Calculated properties

the aqueous conversion of [Co(C4H4O5)(H2O)3] (octahedral, quartet, ligand bound by 1 alcohol OH and 2 carboxyl O, protonated at coordinated alcohol O) to [Co(C4H4O5)(H2O)5] (octahedral, quartet, ligand bound by 1 carboxyl O, protonated at alcohol O) (balanced by liquid water; ligand, in any protonation state: L-malate) was studied in LC-ωPBE-D3(BJ)/SMD//B3LYP-D4 with no outer waters (remark: not checked against measurements), where its standard free energy change ΔG° at 25 °C equals 21.3 kJ mol⁻¹.
cubic Laves phase LaOs$_2$ (geometry optimized at the r²SCAN level) was studied in r2SCAN + Boltzmann transport with a constant mean free path (remark: this method missed its lab check), where its apparent Hall density at T = 295 K based on the magnitude of the average R$_H$ equals 2.54 ×10²² cm⁻³ and its carrier Hall mobility normalised to a mean free path of 1 nm at 295 K equals 2.25 cm²/Vs.
Within HSE06, P substituting for Se in free-standing monolayer 1T-HfSe$_2$ (remark: a carrier spreads over the cell; such sites, shapes and spins missed their lab check) is found to have a net spin magnetic moment (q = 0) of 1 Bohr magnetons, a shortest P–Hf interatomic distance at charge 0 of 2.51 Å and a P Bader charge, charge state 0 of -1.30 e.
The etch step (*Si)2(*SiH)SiH + NH3(g) → (*Si)2SiH(NH2) + *SiH2 (NH3 breaking the Si-Si dimer bond) on Si(100)-(2×1), with one H on each dimer atom (1.18 nm² cell) was studied in transition-state theory on r2SCAN+rVV10 (remark: this method missed its lab check on barriers), where its log10 of the gas-surface reaction rate per open site in s⁻¹ at 1 Torr and 25 °C, gas phase as the initial state equals -11.4, its log10 of the gas-surface reaction rate per open site in s⁻¹ at 1 Torr and 250 °C, gas phase as the initial state equals -5.2, its log10 of the gas-surface reaction rate per open site in s⁻¹ at 1 Torr and 600 °C, gas phase as the initial state equals -1.8, its log10 of the first-order rate constant in s⁻¹ for reaction of the adsorbed reactant at 25 °C equals -5.0 and its log10 of the first-order rate constant in s⁻¹ for reaction of the adsorbed reactant at 250 °C equals 2.2.
Within RPBE, a single Zr adatom on Co(0001) is found to have a shortest distance to an Co atom at the most stable adsorption site of 2.38 Å, an adatom height at the lowest-energy site, relative to the outermost atom of the clean surface of 1.83 Å, a Bader charge in the most favourable adsorption site of 1.02 e, a Hirshfeld spin moment (absolute value) of the adsorbed atom at its global-minimum adsorption site of 0.80 Bohr magnetons and a hcp−fcc hollow-site energy difference of -0.181 eV.
Within CCSD(T)//ωB97X-D3(BJ), the gas-phase ion-pair formation e⁻ + CH2FCN → CH2FC⁻ (as loosely held pieces) + N⁺ + e⁻ (parent molecule: fluoroacetonitrile) (remark: not checked against measurements) is found to have a thermodynamic energy threshold E$_{thr}$ at 0 K of 18.71 eV.
wurtzite AlN with La on 33.3% of the cation sites ((0001) film at +3% biaxial strain, one quasi-random Al32La16N48 cell) was studied in r2SCAN+rVV10 (remark: not checked against measurements), where its stiffened longitudinal acoustic velocity along c equals 7.03 km/s.
Within r²SCAN, an ordered alloy with S on 1 of 8 As sites in GaAs (space group F-43m) (neutral Ga8As7S cell of symmetry F-43m, in tension along [111], other stresses relaxed) is found to have an energy relative to the unstrained structure at 11.9% tensile strain of 88.9 meV/atom, an energy relative to the unstrained structure at 12.5% tensile strain of 97.1 meV/atom and an energy relative to the unstrained structure at 15% tensile strain of 127.9 meV/atom.
Within transition-state theory on ωB97M-V//r2SCAN+rVV10, the reaction N-H* + HfCp(NMe2)3 → N-Hf(C5H5)(NMe2)2* + HNMe2 (HfCp(NMe2)3 = (cyclopentadienyl)tris(dimethylamido)hafnium) at a full inhibitor layer of methanesulfonic acid (bound by MeSO3H + NH2* → CH3SO3* + NH3; 3.4 per nm²), less one molecule per cell, on amorphous Si3N4 with 4.3 NH2 and 4.3 NH per nm² (1.16 nm² cell, gas at 10 Pa) (remark: not checked against measurements; a spectator ligand has slipped on or left its metal; its edge-sharing tetrahedra may be unusually reactive; no saddle was found; one patch of a glass that a learned potential made; the products lie above the transition state; the slab has a lower form; with estimated vibrations) is found to have a log10 of the net rate per site in s⁻¹ at 150 °C, ignoring competing reactions of -15.6, a log10 of the net rate per site in s⁻¹ at 250 °C, ignoring competing reactions of -13.4 and a log10 of the net rate per site in s⁻¹ at 350 °C, ignoring competing reactions of -12.0.
the reaction BH2* → BH* + H* on Rh(211) was studied in RPBE//rev-vdW-DF2, where its forward activation barrier from the adsorbed reactant equals 0.01 eV.
Within transition-state theory on r2SCAN+rVV10, the reaction [S]* + Hf(OiPr)4 → OiPr* + [S]Hf(OiPr)3* (Hf(OiPr)4 = tetraisopropoxohafnium) at a full inhibitor layer of butanethiol (bound by BuSH → C4H9* + S* + ½ H2; 2.7 per nm²) on clean W(110) (1.48 nm² surface unit cell, gas-phase pressure of 10 Pa) (remark: not checked against measurements; an unconfirmed saddle; the product can fall back, so it assumes a further step that takes 1 s; with estimated vibrations) is found to have a log10 of the net rate per site in s⁻¹ at 150 °C, ignoring competing reactions of -19.2, a log10 of the net rate per site in s⁻¹ at 250 °C, ignoring competing reactions of -19.2 and a log10 of the net rate per site in s⁻¹ at 350 °C, ignoring competing reactions of -19.1.
Within ωB97X-D3(BJ), gaseous AsH2(OSiMe3) (name: (trimethylsiloxy)arsine) is found to have a zero-point vibrational energy of 3.600 eV.
Within PBEsol ΔSCF on r2SCAN+rVV10 geometries, a Ta atom (bonded to 5 N, and to 2 Ru of the surface) of intact adsorbed Ta(NMe2)5 on clean Ru(0001) (areal coverage of 0.99 per square nanometer) (remark: not checked against measurements; at best metastable, as a reacted form is lower; less sure for a transition metal in a compound) is found to have a core-level Ta 4f7/2 binding-energy shift (relative to Ta bonded to 5 N in gaseous Ta(NMe2)5, after adding the adsorbate-free surface's work function) of 0.21 eV.
A $\mathrm{Zn_{Ta}}$ center in B-tantalum pentoxide (space group C2/c, no. 15) was studied in DD-RSH-CAM, where its distance between Zn and its nearest neighbor O in the +3 charge state equals 1.81 Å, its Δr(Zn) from the lattice site, q = +3 equals 1.60 Å, its distance between Zn and its nearest neighbor O in the +2 charge state equals 1.83 Å, its Δr(Zn) from the lattice site, q = +2 equals 1.46 Å, its distance between Zn and its nearest neighbor O in the +1 charge state equals 1.84 Å and its Δr(Zn) from the lattice site, q = +1 equals 1.21 Å.
Within detailed balance with unit sticking on r2SCAN+rVV10//rev-vdW-DF2, Hdmap adsorbed on Si-terminated NiSi2(111) (Hdmap: 1-dimethylamino-2-propanol) (remark: the same calculation in rev-vdW-DF2 missed its lab check on binding energies) is found to have a log₁₀ of the desorption rate coefficient in s⁻¹ at 200 °C of 5.8, a log₁₀ of the desorption rate coefficient in s⁻¹ at 300 °C of 7.8 and a log₁₀ of the desorption rate coefficient in s⁻¹ at 400 °C of 9.2.
Within DD-r2SCAN, Mg on Si's site in alpha-quartz SiO2 (space group P3221) (net spin 1 μB at charge +1 and 0 μB at charge 0) (remark: it has rearranged away from the named sites; the same atoms are lower as another defect; such barriers missed their lab check, and real ones can be far lower) is found to have a Marcus-theory energy barrier to hole capture, initial charge 0 of 0.23 eV.